First-principles data

r2SCAN meta-GGA run on Sr21B6N20 [P2], neutral N vacancy, N-rich finished: formation energy = 0.5 eV
r2SCAN meta-GGA run on Pt₃Pd₂ [R3̄m, no. 166] (remark: the magnetic order is undecided) finished: largest atomic moment = 0.31 μB, magnetisation = 0.21 T, size of the spin polarisation at Fermi level = 31 %, lead of parallel spins over the best other order = 2 meV per magnetic atom
r2SCAN meta-GGA run on Os₇Yb₄Ge₆ [Im3̄m, no. 229] finished: volume = 17 Å³/atom
r2SCAN meta-GGA run on MoZrSc₂N₄ [P1̄, no. 2] finished: energy above competing phases = 29 meV/atom, states at Fermi level = 0.15 per eV per atom
r2SCAN meta-GGA run on Ti₂Zr₂N₃ [C2/m, no. 12] finished: bulk modulus = 219 GPa
r2SCAN meta-GGA run on NbPt [Pmmn], (110) surface finished: work function = 4.7 eV
DD-RSH-CAM with spin-orbit coupling run on defect chalcopyrite cadmium indium selenide finished: computed excess of the least direct gap over the band gap by DD-RSH-CAM = 0.00 eV
r2SCAN meta-GGA run on Y4N2Te3 [Pnnm] finished: density = 5.44 g/cm³, cohesive energy = 5.39 eV/atom
r2SCANh run on FeSbO4 [P2/c] finished: net magnetic moment = 0.0 μB/atom
r2SCAN meta-GGA run on GaNaSiO₄ [R3, no. 146] finished: density = 3.34 g/cm³, energy above competing phases = 12 meV/atom, cohesive energy = 5.36 eV/atom
r2SCAN meta-GGA run on NiPd2Si3 [Pnma] finished: shear modulus = 71 GPa, Young's modulus = 188 GPa
r2SCAN meta-GGA run on AuNb₄C₃ [P6₃/mmc, no. 194] finished: computed band gap = 0.0 eV